Simulation summary

Crystal  System  Method  Isotropic ¹⁴N hfcc [MHz]  Dipolar hyperfine coupling T of ¹⁴N (A∥ = A_iso + 2T) [MHz]  CQ(¹⁴N) [MHz]  Spin density integrated over the atom's Voronoi cell [electrons]
2H-AlN  gallium–vacancy complex (Ga_Al–v_N), charge +2, spin 1/2, about Cs symmetry, nucleus: N with 4 Al at 1.84 to 1.92 Å, 3.71 Å from the atom with the most spin, mean of 2 alike  PBEsol on HSE06 geometries  4.04  1.51  0.44  0.029